Relaxed structures from a DFT study of W on Al's site in Al2O3 (R-3c)

They can include metastable forms and reference structures, such as a clean host or a free molecule. Learned potentials proposed many of the starting structures, and made any amorphous part.

A periodic cell (Al75O114W, charge +1, net moment 2 μB), relaxed in HSE06:
190
Lattice="4.7596 10.9917 -4.3321 7.1393 -9.6178 -4.3321 -11.8989 -1.374 -4.3321" pbc="T T T"
Al 0.004 0.002 -11.091
Al 0.01 -2.759 -10.603
Al -2.375 1.386 -10.602
Al 2.382 1.373 -10.59
O -0.924 -4.129 -9.757
O -3.113 -2.868 -9.767
O -0.72 -1.262 -9.766
O -3.305 0.005 -9.764
O -0.723 1.262 -9.755
O -0.924 4.12 -9.751
O -3.111 5.382 -9.75
O -3.115 -5.385 -9.749
O 1.651 -2.861 -9.749
O 4.033 -1.262 -9.747
O 1.461 -0.006 -9.749
O 6.217 0.001 -9.75
O 4.03 1.261 -9.745
O -3.107 2.86 -9.749
O 1.651 2.853 -9.746
Al -2.378 -1.378 -9.037
Al -4.77 -5.499 -8.908
Al 0.004 -5.499 -8.911
Al 2.388 -1.382 -8.908
Al 7.137 -1.376 -8.911
Al 4.759 2.746 -8.903
Al -4.757 2.759 -8.908
Al 0 2.751 -8.91
Al -2.395 6.866 -8.905
Al -2.386 -4.157 -8.452
Al -4.784 0.023 -8.45
Al 0.033 0.01 -8.452
Al -4.759 -8.242 -8.423
Al 2.391 -4.128 -8.434
Al 4.758 0 -8.423
Al 9.519 0 -8.429
Al -2.38 4.133 -8.433
Al 2.379 4.103 -8.421
Al -4.76 8.247 -8.423
O -3.836 -9.616 -7.583
O -6.41 -8.355 -7.584
O -1.656 -8.355 -7.579
O -4.032 -6.755 -7.58
O 0.724 -6.759 -7.579
O -6.216 -5.494 -7.585
O -1.458 -5.498 -7.581
O 3.305 -5.496 -7.581
O 0.744 -4.253 -7.59
O -4.028 -4.229 -7.578
O 5.489 -4.232 -7.584
O -1.601 -2.665 -7.639
O -6.433 -2.64 -7.59
O 3.106 -2.637 -7.586
O 7.867 -2.635 -7.587
O -3.878 -1.402 -7.632
O 0.916 -1.374 -7.578
O 5.681 -1.375 -7.584
O 10.442 -1.374 -7.586
O -6.411 -0.111 -7.58
O -1.654 -0.062 -7.631
O 3.106 -0.114 -7.581
O 7.868 -0.112 -7.585
O -4.028 1.481 -7.578
O 0.729 1.485 -7.58
O 5.486 1.485 -7.583
O 10.247 1.486 -7.585
O -6.214 2.747 -7.581
O 3.304 2.743 -7.579
O 8.063 2.748 -7.586
O -1.45 2.768 -7.588
O -4.029 4.009 -7.586
O 0.731 4.007 -7.579
O 5.488 4.008 -7.578
O -6.409 5.607 -7.585
O -1.652 5.611 -7.583
O 3.112 5.598 -7.579
O -3.839 6.87 -7.584
O 0.923 6.859 -7.566
O -6.41 8.13 -7.587
O -1.66 8.133 -7.579
O -4.033 9.731 -7.578
Al 9.52 -2.753 -6.759
Al 7.136 1.375 -6.758
Al -7.14 -6.868 -6.745
Al -2.382 -6.874 -6.736
Al 2.375 -6.863 -6.732
Al -4.834 -2.792 -6.745
Al 0.074 -2.791 -6.747
Al 4.757 -2.75 -6.745
Al -7.141 1.378 -6.736
Al 2.384 1.374 -6.736
Al -2.384 1.457 -6.739
Al -4.757 5.495 -6.745
Al -0.003 5.49 -6.734
Al 4.763 5.49 -6.733
Al -2.387 9.618 -6.733
Al -4.758 -5.509 -6.256
Al -0.003 -5.511 -6.258
Al 4.759 -5.496 -6.257
Al -7.151 -1.364 -6.257
W -2.376 -1.376 -6.258
Al 2.39 -1.366 -6.255
Al 7.125 -1.377 -6.271
Al -9.521 2.747 -6.258
Al -4.771 2.754 -6.255
Al 0.013 2.753 -6.257
Al 4.76 2.75 -6.258
Al -2.379 6.87 -6.258
Al 7.139 6.87 -6.257
Al 2.379 -9.612 -6.242
Al 2.376 6.867 -6.243
O 4.033 -9.73 -5.418
O 1.647 -8.131 -5.408
O 6.411 -8.132 -5.417
O -0.925 -6.873 -5.412
O 3.836 -6.867 -5.414
O -3.108 -5.623 -5.41
O 1.647 -5.61 -5.415
O 6.409 -5.609 -5.415
O -5.509 -4.023 -5.419
O -0.725 -3.998 -5.425
O 4.034 -4.011 -5.418
O -3.344 -2.842 -5.367
O 1.478 -2.76 -5.419
O -8.062 -2.744 -5.415
O 6.216 -2.747 -5.417
O -10.245 -1.483 -5.409
O -5.481 -1.494 -5.425
O -0.624 -1.467 -5.368
O 4.032 -1.487 -5.419
O -7.87 0.115 -5.412
O 1.664 0.12 -5.41
O 6.408 0.116 -5.423
O -3.171 0.203 -5.361
O -10.442 1.376 -5.413
O -5.696 1.382 -5.41
O -0.933 1.374 -5.423
O 3.843 1.377 -5.414
O -7.874 2.639 -5.414
O 1.655 2.636 -5.413
O 6.414 2.641 -5.417
O -3.11 2.664 -5.418
O -5.488 4.236 -5.42
O -0.725 4.233 -5.415
O 4.033 4.234 -5.414
O -3.302 5.5 -5.418
O 1.459 5.493 -5.41
O 6.216 5.497 -5.415
O -0.73 6.756 -5.416
O 4.031 6.758 -5.418
O 1.651 8.358 -5.419
O 6.413 8.355 -5.416
O 3.836 9.617 -5.418
Al 4.759 -8.241 -4.578
Al 2.39 -4.134 -4.572
Al -9.521 0.001 -4.571
Al 4.756 -0.002 -4.578
Al -2.374 4.137 -4.572
Al 2.382 4.123 -4.571
Al 4.763 8.243 -4.579
Al -2.359 -4.177 -4.538
Al -4.815 0.011 -4.538
Al 0.037 0.049 -4.535
Al 2.378 -6.872 -4.09
Al -4.781 -2.768 -4.064
Al 0.031 -2.755 -4.064
Al 4.749 -2.755 -4.102
Al -7.155 1.384 -4.089
Al -2.39 1.402 -4.062
Al 2.397 1.383 -4.089
Al 0.003 5.495 -4.091
Al 4.761 5.494 -4.091
O 3.109 -5.386 -3.251
O -1.646 -2.858 -3.261
O 3.106 -2.862 -3.25
O -4.032 -1.265 -3.259
O -1.459 0.004 -3.257
O 3.109 5.382 -3.252
O 0.926 -4.13 -3.247
O 0.739 -1.256 -3.233
O -6.227 0.002 -3.247
O 3.304 0.004 -3.247
O -4.042 1.27 -3.229
O 0.736 1.271 -3.246
O -1.647 2.867 -3.246
O 3.112 2.864 -3.247
O 0.924 4.123 -3.247
Al -2.38 -1.373 -2.402
Al 2.387 -1.374 -2.401
Al 0.004 2.754 -2.4
Al 0.005 -0.002 -1.909

A periodic cell (Al75O114W, net moment 3 μB), relaxed in HSE06:
190
Lattice="4.7596 10.9917 -4.3321 7.1393 -9.6178 -4.3321 -11.8989 -1.374 -4.3321" pbc="T T T"
Al 0 0.001 -11.088
Al 0.002 -2.753 -10.599
Al -2.377 1.378 -10.599
Al 2.381 1.372 -10.592
O -3.114 -5.387 -9.753
O -0.921 -4.138 -9.771
O -3.107 -2.866 -9.77
O 1.649 -2.86 -9.751
O -0.724 -1.258 -9.771
O -3.309 0.002 -9.77
O 1.462 -0.003 -9.753
O 6.217 0.002 -9.752
O -0.716 1.271 -9.771
O -3.108 2.858 -9.751
O -0.926 4.12 -9.752
O 4.032 -1.26 -9.749
O 4.03 1.262 -9.748
O 1.652 2.851 -9.748
O -3.117 5.377 -9.748
Al -2.38 -1.374 -8.972
Al -4.766 -5.499 -8.906
Al 0.003 -5.497 -8.91
Al 2.385 -1.378 -8.906
Al 7.138 -1.375 -8.912
Al 4.758 2.746 -8.905
Al -4.759 2.754 -8.906
Al -0.001 2.751 -8.91
Al -2.399 6.863 -8.906
Al -4.759 -8.245 -8.426
Al -2.382 -4.151 -8.449
Al 2.387 -4.124 -8.429
Al -4.784 0.015 -8.449
Al 0.025 0.013 -8.449
Al 4.76 0 -8.426
Al 9.519 0 -8.438
Al -2.382 4.128 -8.429
Al 2.377 4.107 -8.424
Al -4.762 8.248 -8.423
O -1.58 -2.693 -7.664
O -3.922 -1.408 -7.664
O -1.638 -0.022 -7.664
O -3.835 -9.618 -7.587
O -6.412 -8.356 -7.587
O -1.655 -8.356 -7.581
O -4.033 -6.762 -7.582
O 0.725 -6.758 -7.58
O -6.219 -5.501 -7.589
O -1.458 -5.505 -7.586
O 3.305 -5.49 -7.577
O -4.033 -4.241 -7.587
O 0.743 -4.249 -7.586
O 5.492 -4.232 -7.583
O -6.431 -2.641 -7.586
O 3.114 -2.635 -7.589
O 7.868 -2.636 -7.588
O 0.929 -1.372 -7.587
O 5.682 -1.375 -7.587
O 10.442 -1.374 -7.592
O -6.418 -0.107 -7.586
O 3.112 -0.112 -7.582
O 7.868 -0.113 -7.592
O -4.036 1.49 -7.587
O 0.737 1.489 -7.586
O 5.487 1.488 -7.587
O 10.247 1.486 -7.592
O 3.304 2.745 -7.581
O 8.062 2.747 -7.588
O -6.219 2.751 -7.582
O -1.452 2.767 -7.586
O -4.035 4.014 -7.589
O 0.73 4.006 -7.58
O 5.487 4.01 -7.579
O -6.41 5.608 -7.587
O -1.658 5.607 -7.577
O 3.109 5.598 -7.581
O 0.915 6.849 -7.55
O -3.841 6.872 -7.583
O -6.411 8.132 -7.588
O -1.658 8.13 -7.579
O -4.03 9.73 -7.579
Al 9.521 -2.749 -6.755
Al 7.138 1.373 -6.755
Al -7.141 -6.871 -6.743
Al -2.384 -6.874 -6.737
Al 2.374 -6.86 -6.731
Al -4.805 -2.781 -6.737
Al 0.051 -2.771 -6.737
Al 4.761 -2.749 -6.743
Al -7.141 1.379 -6.737
Al -2.386 1.429 -6.737
Al 2.385 1.373 -6.737
Al -4.76 5.497 -6.743
Al -0.007 5.486 -6.731
Al 4.759 5.493 -6.737
Al -2.382 9.619 -6.737
Al 2.381 -9.61 -6.252
Al -4.762 -5.503 -6.256
Al -0.003 -5.503 -6.26
Al 4.761 -5.498 -6.259
Al -7.144 -1.368 -6.26
W -2.38 -1.374 -6.265
Al 2.387 -1.373 -6.256
Al 7.134 -1.374 -6.267
Al -9.522 2.747 -6.26
Al 0.008 2.748 -6.26
Al -4.765 2.754 -6.256
Al 4.76 2.75 -6.26
Al -2.38 6.872 -6.259
Al 2.371 6.867 -6.252
Al 7.137 6.869 -6.259
O 4.033 -9.73 -5.422
O 1.646 -8.132 -5.407
O 6.412 -8.134 -5.42
O -0.923 -6.874 -5.415
O 3.838 -6.866 -5.412
O -3.111 -5.632 -5.411
O 1.649 -5.614 -5.413
O 6.412 -5.61 -5.417
O -5.537 -4.037 -5.424
O -0.725 -4.011 -5.421
O 4.041 -4.014 -5.416
O -3.399 -2.895 -5.364
O 1.504 -2.777 -5.424
O -8.066 -2.744 -5.413
O 6.218 -2.747 -5.419
O -10.245 -1.482 -5.407
O -5.491 -1.489 -5.421
O -0.553 -1.496 -5.364
O 4.034 -1.488 -5.419
O -7.872 0.114 -5.415
O 1.673 0.121 -5.411
O 6.396 0.118 -5.439
O -3.188 0.269 -5.364
O -10.442 1.374 -5.416
O -5.702 1.388 -5.411
O -0.924 1.378 -5.421
O 3.844 1.379 -5.416
O -7.876 2.639 -5.416
O 1.655 2.637 -5.415
O 6.411 2.642 -5.42
O -3.107 2.691 -5.424
O -5.489 4.237 -5.419
O -0.723 4.235 -5.413
O 4.031 4.233 -5.416
O -3.304 5.506 -5.416
O 1.459 5.491 -5.407
O 6.214 5.495 -5.417
O -0.733 6.756 -5.412
O 4.029 6.757 -5.42
O 1.65 8.358 -5.422
O 6.414 8.353 -5.412
O 3.836 9.615 -5.422
Al 4.759 -8.243 -4.579
Al -2.371 -4.162 -4.552
Al 2.395 -4.136 -4.573
Al -9.52 0.001 -4.573
Al -4.799 0.012 -4.553
Al 0.03 0.027 -4.552
Al 4.757 -0.003 -4.578
Al -2.376 4.141 -4.573
Al 2.381 4.122 -4.573
Al 4.76 8.243 -4.579
Al 2.377 -6.874 -4.091
Al -4.772 -2.775 -4.076
Al 4.754 -2.753 -4.097
Al 0.029 -2.746 -4.076
Al -7.151 1.383 -4.092
Al -2.397 1.398 -4.076
Al 2.393 1.379 -4.092
Al 0.005 5.495 -4.091
Al 4.759 5.496 -4.094
O 3.108 -5.388 -3.251
O -1.65 -2.864 -3.261
O -4.036 -1.261 -3.261
O -1.454 0.003 -3.261
O 3.107 5.382 -3.255
O 0.927 -4.127 -3.247
O 3.112 -2.865 -3.245
O 0.75 -1.259 -3.218
O -6.226 0.004 -3.249
O 3.304 0.003 -3.248
O -4.045 1.279 -3.218
O 0.737 1.267 -3.249
O -1.649 2.866 -3.247
O 3.11 2.863 -3.249
O 0.923 4.12 -3.247
Al -2.38 -1.374 -2.425
Al 2.391 -1.375 -2.399
Al 0.002 2.749 -2.405
Al 0.006 -0.006 -1.92

A periodic cell (Al75O114W, charge -1, net moment 2 μB), relaxed in HSE06:
190
Lattice="4.7596 10.9917 -4.3321 7.1393 -9.6178 -4.3321 -11.8989 -1.374 -4.3321" pbc="T T T"
Al 0.001 0.006 -11.076
Al -0.003 -2.747 -10.581
Al -2.371 1.37 -10.581
Al 2.388 1.374 -10.591
O -3.111 -5.391 -9.751
O -0.908 -4.162 -9.794
O 1.474 0.001 -9.751
O -0.693 1.295 -9.794
O -0.92 4.129 -9.75
O -3.097 -2.864 -9.749
O 1.652 -2.86 -9.747
O -0.722 -1.25 -9.749
O 4.037 -1.257 -9.747
O -3.307 0 -9.749
O 6.224 0.005 -9.749
O 4.037 1.264 -9.747
O -3.101 2.861 -9.747
O 1.662 2.857 -9.748
O -3.116 5.379 -9.743
Al -4.763 -5.496 -8.9
Al 0.013 -5.5 -8.907
Al -2.375 -1.372 -8.887
Al 2.39 -1.377 -8.9
Al 7.145 -1.37 -8.903
Al 4.766 2.748 -8.903
Al -4.753 2.758 -8.9
Al 0.005 2.761 -8.907
Al -2.397 6.869 -8.901
Al -4.756 -8.245 -8.423
Al -2.371 -4.168 -8.442
Al 2.394 -4.124 -8.422
Al -4.799 0.023 -8.442
Al 0.044 0.03 -8.442
Al 4.768 0.003 -8.423
Al 9.524 0.002 -8.439
Al -2.376 4.135 -8.422
Al 2.386 4.12 -8.423
Al -4.762 8.25 -8.419
O -1.495 -2.817 -7.674
O -4.068 -1.411 -7.674
O -1.564 0.114 -7.674
O -3.827 -9.619 -7.589
O -6.41 -8.354 -7.587
O -1.648 -8.361 -7.579
O -4.029 -6.767 -7.58
O 0.737 -6.766 -7.579
O -6.219 -5.504 -7.589
O -1.447 -5.534 -7.59
O 3.314 -5.488 -7.571
O -4.035 -4.253 -7.588
O 0.767 -4.264 -7.576
O 5.499 -4.228 -7.578
O -6.451 -2.646 -7.576
O 3.126 -2.634 -7.589
O 7.875 -2.632 -7.579
O 0.95 -1.368 -7.588
O 5.689 -1.374 -7.587
O 10.445 -1.369 -7.587
O -6.444 -0.095 -7.59
O 3.124 -0.106 -7.58
O 7.875 -0.11 -7.587
O -4.041 1.507 -7.588
O 0.765 1.514 -7.59
O 5.493 1.495 -7.589
O 10.25 1.486 -7.587
O 8.066 2.747 -7.579
O -6.221 2.758 -7.58
O -1.441 2.796 -7.576
O 3.313 2.753 -7.579
O -4.032 4.024 -7.589
O 0.741 4.021 -7.579
O 5.493 4.015 -7.577
O -6.406 5.614 -7.587
O -1.655 5.614 -7.571
O 3.113 5.604 -7.578
O -3.839 6.876 -7.578
O -6.409 8.136 -7.579
O -1.652 8.131 -7.574
O -4.025 9.73 -7.577
O 0.917 6.855 -7.548
Al -7.134 -6.872 -6.737
Al -2.378 -6.879 -6.735
Al 2.383 -6.861 -6.729
Al -4.797 -2.77 -6.73
Al 0.046 -2.77 -6.73
Al 4.768 -2.743 -6.737
Al 9.528 -2.744 -6.744
Al -7.143 1.384 -6.735
Al -2.375 1.425 -6.73
Al 2.395 1.38 -6.735
Al 7.143 1.371 -6.744
Al -4.76 5.5 -6.737
Al 0 5.494 -6.729
Al 4.762 5.5 -6.738
Al -2.372 9.621 -6.738
W -2.375 -1.371 -6.399
Al 2.388 -9.609 -6.26
Al -4.756 -5.493 -6.254
Al 0.005 -5.503 -6.259
Al 4.767 -5.497 -6.256
Al -7.144 -1.367 -6.259
Al 2.384 -1.372 -6.254
Al -9.519 2.748 -6.259
Al -4.754 2.751 -6.254
Al 0.013 2.756 -6.259
Al 4.764 2.755 -6.259
Al -2.374 6.877 -6.256
Al 2.376 6.872 -6.26
Al 7.139 6.871 -6.256
Al 7.147 -1.365 -6.249
O 6.373 0.126 -5.462
O 4.038 -9.727 -5.42
O 1.655 -8.133 -5.403
O 6.416 -8.133 -5.417
O -0.913 -6.876 -5.412
O 3.845 -6.866 -5.406
O -3.102 -5.63 -5.413
O 1.659 -5.619 -5.408
O 6.417 -5.608 -5.415
O -5.547 -4.04 -5.422
O -0.707 -4.029 -5.401
O 4.048 -4.014 -5.411
O -3.413 -2.9 -5.381
O 1.521 -2.784 -5.422
O -8.071 -2.741 -5.408
O 6.221 -2.742 -5.414
O -10.246 -1.481 -5.403
O -5.51 -1.488 -5.401
O -0.533 -1.506 -5.381
O 4.033 -1.488 -5.418
O -7.873 0.114 -5.412
O 1.675 0.128 -5.413
O -3.18 0.292 -5.381
O -10.438 1.375 -5.415
O -5.7 1.387 -5.413
O -0.908 1.402 -5.401
O 3.843 1.384 -5.416
O -7.871 2.636 -5.416
O 1.661 2.647 -5.412
O 6.41 2.65 -5.418
O -3.101 2.709 -5.422
O -5.479 4.236 -5.418
O -0.714 4.246 -5.408
O 4.035 4.238 -5.415
O -3.298 5.512 -5.411
O 1.465 5.499 -5.403
O 6.218 5.498 -5.415
O -0.727 6.762 -5.406
O 4.032 6.761 -5.417
O 1.654 8.361 -5.42
O 6.415 8.355 -5.406
O 3.84 9.617 -5.42
Al 4.765 -8.243 -4.571
Al -2.371 -4.134 -4.573
Al 2.398 -4.137 -4.569
Al -9.518 0.002 -4.571
Al -4.77 0.006 -4.573
Al 0.015 0.013 -4.573
Al 4.754 -0.002 -4.575
Al -2.367 4.145 -4.569
Al 2.385 4.127 -4.571
Al 4.762 8.247 -4.571
Al 2.384 -6.875 -4.087
Al -4.761 -2.768 -4.089
Al 4.755 -2.752 -4.09
Al 0.027 -2.739 -4.089
Al -7.14 1.376 -4.091
Al -2.392 1.393 -4.089
Al 2.387 1.38 -4.091
Al 0.011 5.502 -4.087
Al 4.762 5.501 -4.091
O -1.646 -2.864 -3.258
O -4.032 -1.257 -3.258
O -1.447 0.006 -3.258
O 3.107 5.383 -3.257
O 3.113 -5.389 -3.246
O 0.932 -4.123 -3.242
O 3.114 -2.867 -3.238
O 0.753 -1.26 -3.216
O -6.218 0.006 -3.245
O 3.296 0.005 -3.247
O -4.036 1.282 -3.216
O 0.739 1.267 -3.245
O -1.647 2.868 -3.242
O 3.107 2.867 -3.247
O 0.924 4.124 -3.244
Al -2.375 -1.372 -2.44
Al 2.39 -1.374 -2.397
Al 0.004 2.747 -2.406
Al 0.008 -0.004 -1.928

A periodic cell (Al75O114W, charge -2, net moment 1 μB), relaxed in HSE06:
190
Lattice="4.7596 10.9917 -4.3321 7.1393 -9.6178 -4.3321 -11.8989 -1.374 -4.3321" pbc="T T T"
Al 0.011 0.013 -11.102
Al 0.012 -2.752 -10.6
Al -2.368 1.38 -10.596
Al 2.39 1.4 -10.599
O -0.856 -4.158 -9.87
O -3.142 -5.418 -9.797
O 1.669 -2.854 -9.751
O -0.677 -1.209 -9.831
O -3.312 0.014 -9.761
O 1.498 0.018 -9.76
O -0.69 1.302 -9.808
O 4.037 1.275 -9.751
O -3.111 2.858 -9.754
O 1.655 2.873 -9.753
O -3.093 -2.859 -9.736
O 4.042 -1.253 -9.746
O 6.221 0.004 -9.738
O -0.938 4.118 -9.745
O -3.136 5.37 -9.737
Al -2.307 -1.333 -9.011
Al -4.727 -5.504 -8.922
Al -0.044 -5.444 -8.911
Al 2.413 -1.371 -8.905
Al 7.146 -1.38 -8.89
Al -4.761 2.767 -8.9
Al 0.001 2.757 -8.912
Al 4.757 2.76 -8.91
Al -2.418 6.858 -8.896
Al 0.079 0.023 -8.456
Al -4.768 -8.242 -8.436
Al 2.415 -4.138 -8.433
Al 4.788 0.012 -8.423
Al 9.523 -0.009 -8.435
Al -4.835 0.053 -8.415
Al -2.381 4.118 -8.416
Al 2.373 4.129 -8.437
Al -4.763 8.251 -8.432
Al -2.45 -3.802 -8.066
O -1.078 -2.703 -7.831
O -1.535 0.054 -7.7
O -3.83 -9.613 -7.603
O -6.42 -8.358 -7.594
O -1.661 -8.334 -7.582
O -4.042 -6.778 -7.584
O 0.707 -6.759 -7.576
O -6.258 -5.533 -7.587
O 3.325 -5.507 -7.58
O -1.482 -5.416 -7.564
O -4.153 -4.297 -7.574
O 5.502 -4.244 -7.577
O -6.468 -2.646 -7.561
O 3.156 -2.637 -7.596
O 7.877 -2.629 -7.572
O 5.695 -1.373 -7.581
O 10.442 -1.37 -7.592
O 1.05 -1.317 -7.583
O -6.513 -0.071 -7.603
O 3.168 -0.083 -7.574
O 7.876 -0.107 -7.578
O -4.042 1.527 -7.597
O 0.77 1.513 -7.599
O 5.499 1.505 -7.587
O 10.246 1.491 -7.602
O 8.058 2.749 -7.585
O -6.232 2.761 -7.581
O -1.451 2.76 -7.581
O 3.309 2.762 -7.589
O -4.036 4.022 -7.589
O 0.728 4.016 -7.585
O 5.485 4.019 -7.584
O -6.388 5.618 -7.621
O -1.667 5.599 -7.563
O 3.097 5.606 -7.581
O -3.848 6.872 -7.578
O -6.399 8.14 -7.604
O -4.03 9.74 -7.585
O 0.84 -4.292 -7.545
O 0.897 6.848 -7.526
O -1.675 8.115 -7.543
O -4.267 -1.219 -7.413
Al -2.389 -6.83 -6.757
Al -7.156 -6.88 -6.738
Al 2.369 -6.864 -6.745
Al -4.795 -2.754 -6.702
Al 0.213 -2.75 -6.711
Al 4.784 -2.755 -6.734
Al -2.38 1.345 -6.743
Al -7.171 1.396 -6.731
Al 2.399 1.39 -6.739
Al 7.143 1.374 -6.735
Al -4.766 5.493 -6.74
Al -0.012 5.481 -6.721
Al 4.75 5.502 -6.743
Al -2.384 9.626 -6.737
Al 9.539 -2.774 -6.647
W -2.389 -1.555 -6.596
Al 2.377 -9.611 -6.272
Al -4.804 -5.497 -6.256
Al 0.004 -5.485 -6.263
Al 4.764 -5.508 -6.261
Al 2.442 -1.339 -6.262
Al -4.761 2.746 -6.254
Al -0.001 2.739 -6.268
Al -9.541 2.756 -6.257
Al 4.759 2.758 -6.263
Al 2.36 6.865 -6.256
Al 7.127 6.869 -6.259
Al -7.161 -1.367 -6.25
Al 7.153 -1.371 -6.243
Al -2.378 6.87 -6.248
O 4.028 -9.73 -5.422
O 1.648 -8.13 -5.411
O 6.404 -8.142 -5.427
O -0.926 -6.859 -5.421
O 3.838 -6.874 -5.414
O -3.126 -5.609 -5.418
O 1.66 -5.621 -5.405
O 6.406 -5.621 -5.421
O -5.577 -4.053 -5.402
O -0.699 -4.023 -5.387
O 4.047 -4.021 -5.416
O 1.563 -2.762 -5.418
O -8.094 -2.749 -5.405
O 6.219 -2.748 -5.414
O -10.259 -1.482 -5.418
O -0.555 -1.527 -5.437
O 4.053 -1.485 -5.413
O -7.894 0.123 -5.411
O 1.679 0.129 -5.417
O 6.385 0.126 -5.443
O -3.167 0.181 -5.411
O -10.454 1.365 -5.427
O -5.709 1.378 -5.419
O -0.916 1.371 -5.42
O 3.838 1.386 -5.421
O -7.888 2.644 -5.407
O 1.652 2.642 -5.423
O -3.106 2.661 -5.424
O 6.402 2.656 -5.418
O -5.482 4.233 -5.42
O -0.723 4.228 -5.417
O 4.025 4.235 -5.422
O -3.292 5.493 -5.412
O 1.454 5.49 -5.403
O 6.207 5.495 -5.423
O -0.735 6.752 -5.393
O 4.022 6.759 -5.426
O 1.647 8.357 -5.416
O 6.401 8.354 -5.426
O 3.832 9.615 -5.429
O -3.466 -2.863 -5.296
O -5.599 -1.51 -5.31
Al 4.755 -8.251 -4.58
Al -2.394 -4.115 -4.572
Al 2.406 -4.139 -4.567
Al -9.532 0.005 -4.58
Al -4.778 -0.021 -4.602
Al 0.002 -0.016 -4.605
Al 4.756 0.002 -4.559
Al -2.364 4.11 -4.573
Al 2.376 4.122 -4.567
Al 4.753 8.244 -4.576
Al 2.376 -6.877 -4.098
Al -4.801 -2.769 -4.054
Al 4.766 -2.759 -4.08
Al -0.002 -2.747 -4.1
Al -7.148 1.388 -4.093
Al -2.407 1.353 -4.117
Al 2.374 1.375 -4.095
Al 0.015 5.502 -4.076
Al 4.745 5.504 -4.089
O 0.924 -4.121 -3.25
O -1.662 -2.862 -3.257
O -1.461 -0.015 -3.271
O 0.722 1.254 -3.26
O -1.653 2.842 -3.258
O 0.907 4.102 -3.267
O 3.097 5.372 -3.27
O 3.098 -5.396 -3.248
O 3.111 -2.874 -3.241
O -4.054 -1.256 -3.231
O 0.735 -1.27 -3.241
O -6.234 0.017 -3.233
O 3.273 -0.005 -3.249
O -4.047 1.273 -3.238
O 3.085 2.864 -3.249
Al -2.393 -1.376 -2.43
Al 2.374 -1.382 -2.408
Al -0.007 2.736 -2.42
Al -0.005 -0.009 -1.947
